DFT results

rVV10 predicts that C$_{18}$H$_{8}$Se$_{4}$ [P2$_{1}$/c, No. 14] has a hole mass (harmonic mean over directions) of 1.090 m_e, a shear modulus (Hill average) of 5.50 GPa, a Young's modulus (Hill average) of 14.55 GPa and a Poisson's ratio (Hill average) of 0.323.
TM predicts that C$_{10}$H$_{18}$ [P2$_{1}$/c, No. 14] (at 1.5 GPa) has a hole mass (harmonic mean over directions) of 2.256 m_e.